Computed values

ordered W0.75Mo0.25S2 [#44], -2% biaxial strain parallel to (010) by PET-OMat-S+D3(BJ) (machine-learned potential) → energy relative to the unstrained cell 12.11 meV/atom, mean in-plane stress, positive in tension -5.704 GPa